DFT results

Task: estimate the HSE06 on r2SCAN geometries result for an O atom (bonded to 2 Ga and 1 Zn; 2.94 Å from the defect) at an O vacancy holding one H (charge +1; as H on metal; the missing O was bonded to 1 In and 2 Ga; nearest metals Ga at 1.8 Å, Ga at 1.8 Å, In at 2.2 Å, Zn at 3.4 Å and In at 3.4 Å) in low-density amorphous InGaZnO<sub>4</sub> (5.53 g/cm³) (remark: such values missed their lab check; a learned potential made the glass).
Answer: oxygen-17 quadrupolar coupling C_Q 5.62 MHz